Computed values

PtCo$_{2}$Fe(110) surface (P4mm) (7.4 Å film) was studied in r2SCAN meta-GGA, where its DOS near E$_{F}$ (about ±0.2 eV) equals 0.843 states/eV per atom, its electron spin polarization in an energy window around E$_{F}$ equals -59.89 % and its maximum local spin moment equals 3.178 Bohr magnetons. A 2D slab of nickel phosphorus triselenide (NiPSe$_{3}$) (R$\bar{3}$) (2 layers) was studied in optB88-vdW (remark: not the ground state), where its magnetic moment per atom equals 0.33 Bohr magnetons per atom. Within MACE-MPA-0 (machine-learned potential), a neutral iodine-site vacancy (V$_{\mathrm{I}}$) in Mo$_{3}$S$_{3}$I (R$\bar{3}$) (28-atom cell, from the pure elements) is found to have a defect formation energy of 2.10 eV. AlCuPtTi (F$\bar{4}$3m) was studied in DFT (PBEsol), where its stiffness matrix element C44 equals 98.88 GPa and its VRH Poisson's ratio equals 0.386. Within MACE-MPA-0 (machine-learned potential), Ga$_{2}$SiGeO$_{6}$ (P31m) is found to have an E$_{f}$ of -1.98 eV per atom. A neutral sulfur-on-selenium antisite (S$_{\mathrm{Se}}$) (site 4 of 5) in Pt$_{5}$S$_{4}$Se$_{5}$Te (P3m1) (45-atom cell, from the pure elements) was studied in rVV10, where its defect formation energy equals -0.16 eV. The (010) surface of CsHg2GaSe4 (I222) (12.4 Å film) was studied in HSE06 hybrid DFT, where its computed energy gap equals 2.56 eV. Within DFT (PBEsol), BiIrSe(010) surface (P2$_{1}$/c) (9.5 Å film) is found to have a work function φ of 4.53 eV. AlGa$_{2}$(001) surface (P4/mmm) (6.1 Å film) was studied in LDA (VWN) (remark: doubtful: it includes the strain energy of another functional's geometry), where its γ$_{surf}$ equals 0.74 J/m^2. Within r2SCAN meta-GGA, the (110) surface of BaIn3Bi2 (C2/m) (10.6 Å film) is found to have a DOS near E$_{F}$ (about ±0.2 eV) of 0.356 states/eV per atom. Al$_{4}$CoRh$_{2}$Ir(10$\bar{1}$0) surface (R$\bar{3}$m) (4.8 Å film) was studied in DFT (PBEsol) (remark: doubtful: this method may have relaxed the cell to another structure than the given one), where its work function φ equals 4.61 eV. Mo$_{4}$W$_{4}$Ta(100) surface (I4/mmm) (4.7 Å film) was studied in DFT (PBEsol), where its work function φ equals 4.13 eV. Within PBE0, Ga$_{2}$In$_{3}$Sc$_{3}$N$_{8}$ (C2/m) is found to have a computed largest eigenvalue gap in the neighborhood of the Fermi level of 3.143 eV and a computed HOMO-LUMO energy gap ΔE$_{HL}$ of 3.143 eV. Substitutional copper on the cobalt site (Cu$_{\mathrm{Co}}$) in Co$_{4}$IrTi (F$\bar{4}$3m) (1 in 16) was studied in HSE06 hybrid DFT, where its DOS near E$_{F}$ (about ±0.4 eV) equals 0.384 states/eV per atom, its electron spin polarization in an energy window around E$_{F}$ equals -2.85 %, its total spin magnetic moment of the cell equals 32.91 Bohr magnetons and its maximum local spin moment equals 2.249 Bohr magnetons. Within r2SCAN meta-GGA, Zn$_{3}$Au$_{2}$Nb (P4/mmm) is found to have a lattice constant a of 2.874 Å, a lattice parameter c of 11.42 Å, a crystal density of 12.02 g cm⁻³, a nearest-neighbor distance averaged over all atoms of 2.774 Å and a shortest nearest-neighbor distance of 2.760 Å. Within r2SCAN meta-GGA, a neutral germanium-on-titanium antisite (Ge$_{\mathrm{Ti}}$) (14-fold site) in IrTi$_{6}$Ge$_{2}$ (P$\bar{6}$2m) (27-atom cell, from the pure elements) is found to have a defect formation energy of 0.56 eV.